First-principles data

[DFT-r2SCAN] InP [F-43m], Ga on P's site at the P core of the 30° Shockley partial, Burgers vector 1/6⟨112⟩, line along ⟨110⟩, glide plane (111), core structure: glide set, with its core atoms paired along the line, one defect per 16.7 Å of line: distance from Ga to its nearest atom (in the bulk, charge 0) = 2.62 Å, Löwdin charge of Ga (in the bulk, charge 0) = -0.33 e, Hirshfeld moment of Ga (in the bulk, charge 0) = 0.50 μB, relaxation volume (in the bulk, charge 0) = 8.8 Å³
[DFT-r2SCAN] SiC [F-43m], substitutional Ga on the Si site at the Si core of a Lomer dislocation, Burgers vector 1/2⟨110⟩, line along ⟨110⟩, glide plane (001), core structure: 5/7 ring, one defect per 12.3 Å of line (remark: the crystal between the cell's cores is strongly sheared): distance from Ga to its nearest atom (in the bulk, charge -1) = 2.00 Å, Löwdin charge of Ga (in the bulk, charge -1) = 0.53 e